SnIn₂ZnSr(100) surface (space group I4mm), 4.7 Å film
functional: DFT (PBEsol)
surface energy γ: 0.64 J/m2

TiRh2Al (space group I4/mmm), (100) surface, 8.2 Å film
functional: HISS
remark: doubtful: it includes the strain energy of another functional's geometry
surface energy γ: 2.63 J/m2

SnAg₆Sr₂(112̄0) surface (space group P3̄m1), 11.9 Å film
functional: PET-MAD-S 1.6 (machine-learned potential)
surface energy γ: 0.74 J/m2

CuP2 (space group P21/c), (001) surface, 3.4 Å film
functional: MACE-MPA-0 (machine-learned potential)
surface energy γ: 0.72 J/m2

Sn₂Ni₂Sr₂N(010) surface (space group C2/m), 10.4 Å film
functional: vdW-DF3-opt1
remark: doubtful: it includes the strain energy of another functional's geometry
surface energy γ: 1.12 J/m2

Ta2Ni3Zn (space group P63/mmc), (10-10) surface, 4.2 Å film
functional: HSEsol
remark: doubtful: it includes the strain energy of another functional's geometry
surface energy γ: 2.71 J/m2

RhMg₂Si(101̄0) surface (space group P6₃/mmc), 10.8 Å film
functional: hybrid DFT (HSE06)
remark: doubtful: it includes the strain energy of another functional's geometry
surface energy γ: 1.70 J/m2

MgScIrNi (space group F-43m), (110) surface, 11.0 Å film
functional: DFT (r2SCAN)
surface energy γ: 1.70 J/m2